Zr7MnPt8Sn8 [F-43m] / r²SCAN / formation energy: -1.04 eV/atom
Rb3MnRh2Sn4O14 [P-1, no. 2] / r²SCAN (remark: the magnetic order is undecided) / largest atomic moment: 3.30 μB / magnetisation: 0.12 T / lead of parallel spins over the best other order: 0.0 meV per magnetic atom
BiGaO3 [I4/m, no. 87] / r²SCAN / surface energy of the lowest termination of the easiest face: 0.54 J/m²
RbAlSi [P4/nmm] / r²SCAN / bulk modulus: 19 GPa
Co5Ge2Bi [P6_3/mmc, no. 194] / r²SCAN+rVV10 / density: 10.08 g/cm³ / energy above competing phases: 163 meV/atom / cohesive energy: 4.35 eV/atom / states at Fermi level: 0.77 per eV per atom
CuZr2N3 [R-3m, no. 166] / HSE / computed least direct gap: 2.59 eV / computed band gap with spin-orbit coupling: 2.38 eV / density: 6.06 g/cm³ / energy above competing phases: 20 meV/atom
NaY11C6 [Cm, no. 8] / r²SCAN / formation energy: -0.31 eV/atom
Ti9Cd2Tl2Al2C5 [P3m1, no. 156] / r²SCAN+rVV10 / magnetic moment: 0.00 μB/atom
Bi3AsO6 [P-1, no. 2] / r²SCAN / energy above competing phases: 28 meV/atom
calcium metaborate(I) / GGA-PBEsol / shear modulus: 38 GPa / Young's modulus: 97 GPa
Pt2Sb3Te [P2_1, no. 4] / r²SCAN+rVV10 / bulk modulus: 113 GPa
Ni5Pt6 [R-3m] / r²SCAN / density: 16.25 g/cm³ / energy above competing phases: 47 meV/atom / cohesive energy: 5.30 eV/atom / states at Fermi level: 0.59 per eV per atom
Ca3V2H4Si2O8 [I41/acd] / r²SCAN / volume: 11.5 Å³/atom
La8Sn3BiON2F [P21], (101) surface / r²SCAN (remark: on (101), with the saddle 0.23 eV below the gas) / barrier to splitting gaseous NH3 in r2SCAN: 0.00 eV
TaMo5N9 [Cm, no. 8] / r²SCAN / formation energy: -0.67 eV/atom
beryllium telluride [P6_3mc, no. 186] / HSE / computed band gap: 2.88 eV [lab value: BeTe (F-43m): band gap 2.8 eV (indirect)]